Calculated properties

a free-standing (100) film of 6 cation layers cut from antipolar orthorhombic (Pbca) ZrO2, indexed on a 10.1 × 5.3 × 5.1 Å cell, at -3% biaxial strain, bare | r2SCAN+rVV10 (remark: not checked against measurements) | CN_eff (cation layer 1 from the surface, two-face average): 5.0 | CN_eff (cation layer 2 from the surface, two-face average): 5.9 | CN_eff (cation layer 3 from the surface, two-face average): 6.9
freestanding (100)-oriented HfO2 thin film 6 cation layers thick, cut from the ferroelectric orthorhombic Pca2_1 phase, polar axis c, with 2 × (O replaced by 2 F) on each face per 25 Å² cell | r2SCAN+rVV10 (remark: not checked against measurements) | CN_eff (cation layer 1 from the surface, two-face average): 6.6 | CN_eff (cation layer 2 from the surface, two-face average): 6.8 | CN_eff (cation layer 3 from the surface, two-face average): 6.8
slab model of the monoclinic Hf0.5Zr0.5O2 (010) surface (P21/c, free-standing, 6 cation layers), Hf and Zr in alternate planes, at +1.5% biaxial strain, bare | r2SCAN+rVV10 (remark: not checked against measurements) | CN_eff (cation layer 1 from the surface, two-face average): 5.25 | CN_eff (cation layer 2 from the surface, two-face average): 6.5 | CN_eff (cation layer 3 from the surface, two-face average): 6.5
freestanding (110) film of cubic-phase CeO2 (fluorite, space group Fm-3m) with a thickness of 8 cation layers, in-plane lattice relaxed, with areas as cut, bare | r2SCAN+rVV10 (remark: not checked against measurements) | CN_eff (cation layer 1 from the surface, two-face average): 6.0 | CN_eff (cation layer 2 from the surface, two-face average): 7.9 | CN_eff (cation layer 3 from the surface, two-face average): 8.0 | CN_eff (cation layer 4 from the surface, two-face average): 8.0
free-standing rutile (P42/mnm) TiO2(001) slab with 3 cation layers, bare, held to its symmetry | r2SCAN+rVV10 (remark: not checked against measurements; keeps its phase only while its symmetry is held) | CN_eff (cation layer 1 from the surface, two-face average): 4.0 | CN_eff (cation layer 2 from the surface, two-face average): 6.0
a free-standing (110) film of 5 cation layers cut from zinc blende (F-43m) AlN, indexed on a 4.4 × 4.4 × 4.4 Å cell, bare | r2SCAN+rVV10 (remark: not checked against measurements) | CN_eff (cation layer 1 from the surface, two-face average): 3.0 | CN_eff (cation layer 2 from the surface, two-face average): 4.0 | CN_eff (cation layer 3 from the surface, two-face average): 4.0